Simulation summary

Calculations on tetragonal ScNdGe (space group I4/mmm) with r²SCAN yield an average on-site IFC (Nd) of 89 N/m, an average on-site IFC (Sc) of 85 N/m and an average on-site IFC (Ge) of 88 N/m.
With r²SCAN, we obtain for tetragonal Bi4Pd4Zr3 (space group I-42m) a n_o of 4.579 and a n_c of 4.498.
With r²SCAN, we obtain for orthorhombic Hg2AgBS4 (space group Pmn21) an elastic stiffness C44 of 18.4 GPa, an elastic stiffness C55 of 21.0 GPa and an elastic stiffness C66 of 18.7 GPa.
With r²SCAN, we obtain for tetragonal ZnCa4O5 (space group I4) a computed direct band gap of 3.95 eV.